Calculated properties

diamond cubic Si, bismuth substitutional (BiSi), defects of charge +1 at 1 × 10²⁰ cm⁻³, no scattering by free electrons or holes; PBEsol (partly with r2SCAN force constants) + T-matrix and Boltzmann transport (remark: the same calculation in r2SCAN missed its lab check on dopants that give free carriers; from a small supercell, whose images affect the defect strongly); lattice thermal conductivity κL at 200 K: 66.4 W m-1 K-1; lattice thermal conductivity κL at 400 K: 41.1 W m-1 K-1; lattice thermal conductivity κL at 600 K: 29.9 W m-1 K-1
InAs (F-43m) with Si on 3.12% of the In sites (5.6×10²⁰ cm⁻³), periodic array of neutral dopants, at the undoped r2SCAN+rVV10 lattice, no spin-orbit coupling; HSE06 on r2SCAN geometries (remark: not checked against measurements); VBM energy of the doped crystal relative to the pristine VBM, after alignment at the host cores: -0.058 eV; unfolded weight at the valence band edge Ev: 97 %; fraction of the valence band edge state on silicon: 0.3 %; energy shift of the bottom of the conduction band on doping, with the cores of the host atoms lined up: -0.147 eV; unfolded weight at the conduction band edge Ec: 95 %; fraction of the conduction band edge state on silicon: 2.3 %
near-interfacial V_O in an amorphous SiO2/InGaZnO4 bilayer, both layers amorphous, 6.3 Å deep in a-InGaZnO4, measured from interface 2; HISS (remark: one site in one model; one charge is only metastable; the glass itself may hold the carrier; an unsure charge correction; a lower structure may be missing; the same calculation in HSE06 missed its lab check); trap energy ET − EV for the +2/0 transition, with respect to the a-InGaZnO4 valence band: 3.78 eV
surface reaction NH3(ads) + Cl(ads) → NH2(ads) + HCl(ads) on Si-terminated C49 TiSi2(021) (a < c < b setting); rev-vdW-DF2 (remark: this method missed its lab check); activation energy relative to the separately adsorbed reactants: 1.10 eV